1. Pt2Te3 [R-3m], Cd substituting for Pt (next to 3 Pt and 3 Te), 1 in 16: mBEEF (remark: doubtful: it includes the strain energy of another functional's geometry) substitution energy 1.49 eV
2. bixbyite In2O3 [Ia-3], W substituting for In (site 1 of 2), 1 in 16: r2SCAN+rVV10 (remark: doubtful: the moment doesn't fit the electron count, so bands are partly filled on this k-mesh) net spin moment of the cell 2.037 μB, largest spin moment on one atom 1.088 μB
3. (11$\bar{2}$0) intermetallic Co$_{2}$AgCu surface [R3m, #160], film 7.8 angstroms in thickness: DFT-HSE06 (remark: doubtful: the run may have ended in a false, metastable or unconverged electronic or spin state) work function 4.13 eV
4. ZrRuP [P31m], neutral P vacancy (next to 6 Ru and 3 Zr), 27-atom cell: DFT-r2SCAN mean outward shift of the defect site's first shell of neighbours -0.036 Å, largest shift of a host atom 0.471 Å
5. HgZnSeTe [Pmn21], (100) surface, 4.3 Å film: DFT-PBEsol ionization energy 5.41 eV
6. MnB (manganese boride) [Cmcm, #63], Be substitutional on Mn, substituted fraction x = 1/12: DFT-HSE06 (remark: doubtful) substitution energy 0.96 eV
7. CdAlSbTe [R3m, #160]: HISS+SOC calculated widest gap near the Fermi level 1.877 eV, calculated gap between filled and empty levels 1.877 eV
8. Ge$_{2}$BiInTe$_{5}$ [P3m1, #156], Si substitutional on In, substituted fraction x = 1/4: r2SCAN+rVV10 lattice constant a 4.199 Å, lattice constant c 17.64 Å, mean distance from the doped site to its 6 nearest neighbours 2.930 Å, change in volume per atom -0.886 %